DFT-r2SCAN predicts that Ge on Ga's site in GaAl3P4 in P-43m (an ordered alloy) (remark: this charge state isn't settled) has a nearest-neighbour Ge–P distance, charge state 0 of 2.45 Å and an off-center distance of the Ge dopant, charge state 0 of 0.00 Å.
DFT-r2SCAN predicts that Ge on In's site in InAlP2 in P-4m2 (remark: this charge state isn't settled) has a nearest-neighbour Ge–P distance, charge state 0 of 2.50 Å and an off-center distance of the Ge dopant, charge state 0 of 0.01 Å.